[optB86b-vdW on r2SCAN geometries] IrSi [No. 62], Zr diffusion via vacancies, Ir-site species + V_Ir pair, cell setting with b < a < c (remark: the same calculation in r2SCAN missed its lab check; may not be converged with the cell's size): diffusion activation energy at constant vacancy concentration = 2.09 eV
[r2SCAN on HSE06 geometries] rutile SnO2 [No. 136], Y incorporated on the Sn sublattice (Y_Sn), charge +1, spin 1, about C2v symmetry, nucleus: Sn with 6 O at 2.00 to 2.16 Å, 2.16 Å from the atom with the most spin, mean of 2 alike (remark: the isotropic part lacks core polarization): ¹¹⁹Sn isotropic hyperfine parameter = 70.7 MHz, anisotropic ¹¹⁹Sn hyperfine coupling constant b (A∥ = a + 2b) = 2.23 MHz
[DD-PBE0 on HSE06 geometries] theta-Al2O3, Ga–Mg complex (Ga_Al–Mg_Al), charge +1, spin 1, on the Al site with 4 O at a mean 1.77 Å and the Al site with 6 O at a mean 1.93 Å, about C1 symmetry, nucleus: Al with 4 O at 1.73 to 1.83 Å, 3.56 Å from the atom with the most spin (remark: the isotropic part lacks core polarization): ²⁷Al Fermi contact coupling A_iso = -11.7 MHz, ²⁷Al anisotropic hyperfine constant b (A∥ = a + 2b) = 0.68 MHz
[DFT (r2SCAN)] amorphous InZnO_x (In/Zn = 1/1), 21 O atoms (those within 4 Å of the defect) at an O vacancy with one H 3.6 Å away (charge -1; as H on metal; the missing O was bonded to 1 In and 3 Zn; the metals nearest to the vacant site are In at 2.0 Å, Zn at 2.1 Å, In at 2.4 Å, In at 2.6 Å and Zn at 3.1 Å) (remark: not checked against measurements; a learned potential made the glass; it may ionize in a larger cell; metals trap two of the electrons, and in HSE06 such forms are almost never as stable as charge +1; without the cell's charged background, about 0.2 eV higher per unit of positive charge): mean initial-state O 1s core-level shift (CLS) in binding energy vs. the same atoms without the defect = 0.03 eV
[rev-vdW-DF2] Mo(CO)6* → Mo(CO)5* + CO* on tetragonal MoSi2(112) (Si-terminated) with 3.6 N(CH3)2/nm² preadsorbed, surface cell area 1.65 nm² (remark: this method missed its lab check on clean surfaces' barriers; it binds differently on the clean surface): coverage-induced shift of the transition-state energy from its clean-surface value, both relative to the gas phase = 1.05 eV
[PBEsol on HSE06 geometries] wurtzite ZnO [P63mc], Ag on Zn's site next to Ga on Zn's site, charge +1, spin 1/2, about C1 symmetry, nucleus: Ga with 4 O at 1.83 to 1.87 Å, part of the defect, 3.53 Å from the atom with the most spin: e²qQ/h for ⁶⁹Ga = -11.0 MHz, Voronoi atomic spin population ρ = 0.000 electrons
[transition-state theory on r2SCAN+rVV10] α-cristobalite SiO2(101) with 4.9 single Si-OH groups per nm², reaction O-Ni(iPr-amd)* + H2S → O-Ni(SH)* + HiPr-amd (co-reactant's ligand exchange; following O-H* + Ni(iPr-amd)2 → O-Ni(iPr-amd)* + HiPr-amd; the grafted Ni is bonded to one O and one OH of the surface; iPr-amd = N,N'-diisopropylacetamidinato), 1.63 nm² surface cell (remark: this method missed its lab check on barriers; a lower path may exist; a spin crossing wasn't calculated; the products lie above the transition state; the reference surface isn't in its lowest form; the reference surface relaxed to a lower form): log₁₀ of the rate of crossing the barrier from the gas, per free site, in s⁻¹, at p = 1 Torr and T = 100 °C = -1.4, log₁₀ of the rate of crossing the barrier from the gas, per free site, in s⁻¹, at p = 1 Torr and T = 200 °C = -0.9, log₁₀ of the rate of crossing the barrier from the gas, per free site, in s⁻¹, at p = 1 Torr and T = 300 °C = -0.5, log₁₀ of the rate of crossing the barrier from the gas, per free site, in s⁻¹, at p = 1 Torr and T = 400 °C = -0.2, log10 of the rate coefficient in s⁻¹ for crossing the barrier out of the adsorbed state at 100 °C = 1.9, log10 of the rate coefficient in s⁻¹ for crossing the barrier out of the adsorbed state at 200 °C = 4.1
[DFT (r2SCAN)] cubic Y2O3, Al–vacancy complex (Al_Y–V_O), C1 geometry, q = 0: ⟨d(Al–O)⟩ over 3 O neighbors of the defect Al = 1.860 Å, net μ_spin = 0 Bohr magnetons
[HSE06-D3(BJ)//r2SCAN+rVV10] hydroxylated beta-phase Ga2O3(010) carrying 5.8 on-top OH and 5.8 bridging OH per nm², etch step *Ga + *OH + HF(g) + H2O(g) → *Ga-F + H2O(g) + H2O(g) (HF turning OH into H2O, with H2O as the proton's relay), 1.37 nm² surface cell (remark: not checked against measurements; a barrierless path may exist; a better way to the gas may need less; a higher saddle may lie on the way; the saddle covers only a later part of the step): maximum energy increase from any state to any later state along the reaction path, counting desorption = 1.90 eV
[r2SCAN+rVV10//rev-vdW-DF2] reaction 2 Mo(CO)6(g) + 3/2 (CH3)2NNH2(g) → Mo2N(s) + 3/2 HN(CH3)2(g) + 12 CO(g) + 1/2 NH3(g) (remark: this method missed its lab check, putting depositions too far uphill): electronic energy of reaction = 7.95 eV, ΔG at 200 °C with each gas at 1 bar = -0.04 eV, ΔG at 300 °C with each gas at 1 bar = -1.56 eV, ΔG at 400 °C with each gas at 1 bar = -3.05 eV
[r2SCAN molecular dynamics] H-terminated Si0.5Ge0.5(100)-(2×1) (one H per dimer atom) after addition of 4.9 HCl per nm², recoil ejection of H from the surface, single trajectory, H bonded to 1 surface Ge atom and 1.98 Å lower than the highest atom, given 3.443 eV of kinetic energy along the outward normal, 1.22 nm² supercell, T = 0 K: maximum restoring force on the H atom = 2.87 eV/Å, vertical rise Δz of H at maximum force = 0.53 Å, angle between the flight direction and the surface normal as the H comes clear = 18 °, in-plane kinetic energy of H on leaving the surface = 0.02 eV, slab KE as H clears the surface = 0.03 eV, max. displacement in the slab as the H gets clear = 0.24 Å
[hybrid DFT (HSE06)] C [Fd-3m], B on C's site next to N on C's site, charge -1, spin 1/2, about Cs symmetry, nucleus: C with 3 C at 1.48 Å, with the most spin: ¹³C isotropic hyperfine parameter a_iso = 201 MHz, axial component b of the carbon-13 hyperfine tensor (A∥ = a + 2b) = 62.0 MHz, Voronoi atomic spin population ρ = 0.524 electrons, N_s↑ − N_s↓ in the atom's PAW sphere = 0.038 electrons, p-orbital spin population in the atom's PAW sphere = 0.339 electrons
[hybrid DFT (HSE06)] 4H-SiC, B–H complex (B_C–H_i), quasi-cubic C site, spin moment 1 μB in charge state -1 and 0 μB in charge state -2 (remark: one charge is never the lowest (negative U); the pair isn't bound at some charges; one vibration describes it poorly; such barriers missed their lab check, and real ones can be far lower): E_b,n (classical, CC diagram, q = -1 before capture) = 0.17 eV
[hybrid DFT (HSE06)] HfZrO4 [Pc], S on O's site, on the O site with 2 Hf + 1 Zr neighbours at a mean 2.11 Å, net spin 1 μB at charge +3 and 0 μB at charge +2, in a metastable form at charge +2 (remark: one charge is never the lowest (negative U)): mass-weighted atomic displacement between the relaxed +3 and +2 charge states = 3.20 amu^½ Å, maximum atomic displacement between charge states +3 and +2 = 0.28 Å
[r2SCAN ΔSCF on r2SCAN+rVV10 geometries] fluorinated anatase TiO2(101) surface holding 5.2 bridging and 5.2 terminal F per nm², C atom (bonded to H and 2 C; one of 3 alike) of intact adsorbed pyridine, adsorption density 0.86 nm⁻² (remark: its lab check passed, but had no case like this): C 1s binding energy (referenced to the vacuum level of the adsorbate-free surface, calibrated to one measured line) = 291.52 eV
[DD-r2SCAN] zinc-blende GaAs [F-43m], B on Ga's site next to a vacancy of As, net spin 1 μB at charge 0 and 0 μB at charge -1, in a metastable form at charge 0 (remark: the same atoms are lower as another defect; a lower electronic state was found; the pair isn't bound at some charges; one vibration describes it poorly; the carrier moves to other atoms on the way, and a lower barrier may exist; such barriers missed their lab check, and real ones can be far lower): classical hole capture barrier at charge -1 from the configuration coordinate diagram = 1.22 eV, Marcus hole-capture barrier, q = -1 = 0.13 eV
[harmonic transition-state theory on rev-vdW-DF2] Al(N(CH3)2)3* + ZrCl4* → Al(N(CH3)2)3Cl* + ZrCl3* on Al-terminated D0_23 ZrAl3(110) (remark: this method missed its lab check on barriers): log10(k_f/s⁻¹) at 200 °C, per site at unit coverages = -1.8, log10(k_f/s⁻¹) at 300 °C, per site at unit coverages = 0.9, log10(k_f/s⁻¹) at 400 °C, per site at unit coverages = 2.9, log10(k_rev/s⁻¹) at 300 °C, per site at unit coverages = 9.4
[harmonic transition-state theory on r2SCAN+rVV10//rev-vdW-DF2] the reaction SiHBr* → SiBr* + H* on Si-terminated ZrSi2(021) (axes c < a < b) (remark: the same calculation in rev-vdW-DF2 missed its lab check on barriers): log10 of the forward rate constant in s⁻¹ at 200 °C = 10.4, log10 of the forward rate constant in s⁻¹ at 300 °C = 10.8, log10 of the forward rate constant in s⁻¹ at 400 °C = 11.1, log10(k_rev/s⁻¹) at 300 °C, per site at unit coverages = 4.9
[DFT (PBEsol)] Ru [No. 194], random substitution of ruthenium by manganese, 12.0 defects per 100 lattice sites, initialized ferromagnetically: d_min(Mn–Mn) = 2.49 Å, minimum Mn–Ru nearest-neighbor distance = 2.51 Å, d_min(Ru–Ru) = 2.54 Å
[r2SCAN+rVV10] hydroxylated monoclinic-phase ZrO2(001) at 7.5 bridging OH per nm², reaction O-Ta(NMe2)4* + H2O → O-Ta(NMe2)3(OH)* + HNMe2 (co-reactant's ligand exchange; following O-H* + Ta(NMe2)5 → O-Ta(NMe2)4* + HNMe2; the grafted Ta is bonded to two O of the surface), 1.07 nm² supercell (remark: this method missed its lab check on barriers; a higher saddle may lie on the way; the barrier may be largely the molecule's release from another site; the saddle covers only a later part of the step): activation energy from the adsorbed state = 0.89 eV, energy of the transition state with respect to the infinitely separated reactants = 0.13 eV
[r2SCAN on HSE06 geometries] monoclinic HfO2 [No. 14], Lu–Sn complex (Lu_Hf–Sn_Hf), charge 0, spin 1/2, about C1 symmetry, nucleus: O with 1 Sn at 2.01 Å, 1 Hf at 2.10 Å, 1 O at 2.24 Å and 1 Lu at 2.39 Å, 2.24 Å from the atom with the most spin (remark: in a test radical the isotropic part was over 25% off the all-electron value): isotropic ¹⁷O HFCC = -56.6 MHz, ¹⁷O anisotropic HFCC A_aniso (A∥ = A_iso + 2A_aniso) = -58.1 MHz
[HSE06 on r2SCAN geometries] amorphous Ga-Zn oxide (Ga:Zn = 1:2), Zn atom (bonded to 4 O; 3.99 Å from the defect) at an O vacancy (charge 0; the missing O was bonded to 2 Ga and 1 Zn; nearest metals Zn at 1.5 Å, Ga at 1.9 Å, Ga at 2.4 Å, Zn at 3.2 Å and Zn at 3.4 Å) (remark: such values missed their lab check; a learned potential made the glass): C_Q (e²qQ/h) of ⁶⁷Zn = 27.3 MHz
[RPBE//rev-vdW-DF2] *SiI2OCH(CH3)2 → *SiIOCH(CH3)2 + *I on the Si/Ti-terminated Ti5Si3(0001) facet (remark: the program warned about an electronic state; the barrier may be far too high, as the path may not begin at the reactant's lowest pose): forward barrier E_a,fwd, referenced to the adsorbed reactant = 0.53 eV
[LAK on r2SCAN geometries] amorphous In-Zn oxide (In:Zn = 1:3), Zn atom (bonded to 4 O; 2.56 Å from the defect) at an O vacancy holding two H (charge +2; as one H on metal and a hydroxyl; the missing O was bonded to 4 Zn; nearest metals Zn at 1.9 Å, Zn at 1.9 Å, Zn at 2.1 Å, Zn at 3.2 Å and Zn at 3.4 Å) (remark: such values missed their lab check; a learned potential made the glass): C_Q (e²qQ/h) of ⁶⁷Zn = 13.8 MHz